Li$_2$RuO$_3$ in C2/m, monoclinic
functional: r2SCAN meta-GGA
energy of formation: -1.7 eV/atom

Cu$_6$Si in R-3m, rhombohedral
functional: DFT (PBEsol)
energy of formation: 0.0 eV/atom